Ti3Ni4Zn [C2/m] by PBEsol → lattice parameter a 7.188 Å, b 4.153 Å, cell parameter along the c axis 7.227 Å, density 7.242 g/cm³, average distance from each atom to its closest neighbor 2.489 Å, average bond length from Ni to its 8 closest atoms 2.552 Å
HfTi4N5 [Immm] by r2SCAN → volume 10.0 Å³/atom
SnGeBi2Se5 [Cm], antimony atom occupying a tin lattice site (Sb_Sn), 1 in 4 by HSE06 → computed ε(lowest unoccupied) − ε(highest occupied) 0.000 eV
Zr4GaC [P4/mcc] by PBEsol → reflectance at 589 nm 57.79 %, real refractive index (589 nm) 2.545, k (589 nm) 3.399, real refractive index (193 nm) 1.984, k (193 nm) 2.458
Fe2Pt2PdNi2 [C2/m] by PBEsol → volume 12.8 Å³/atom
Mg3Cd2Zn3O8 [P3m1], neutral oxygen vacancy (V_O) (site 6 of 8), 64-atom cell by HSE06 → computed largest gap near EF 1.075 eV, computed ε(lowest unoccupied) − ε(highest occupied) 1.075 eV
BiScTe3 [R3m], two-dimensional crystal, 1 layer by LDA (remark: doubtful) → electron affinity 4.73 eV
Cu3AgGa4O8 [R-3m] by PBE0+SOC → computed band gap 2.99 eV
Ti3Nb2CN4 [C2/m] by r2SCAN → formation enthalpy -1.53 eV atom⁻¹
TaNb2CrN2 [P4/nmm], (100) surface, 4.6 Å film by PBEsol → workfunction 3.95 eV
TiV2MoN4 [P3m1], neutral antisite titanium on the vanadium sublattice (Ti_V) (site 2 of 2), 32-atom cell by r2SCAN → mean outward NN displacement Δr around the defect 0.022 Å, maximum change in position of a host atom 0.026 Å
NiGaO3, (001) film, about 9 Å thick ({0001} on the underlying hexagonal axes), with In for the outermost Ga by PBEsol → maximum spin magnetic moment on a single atom 1.288 μ_B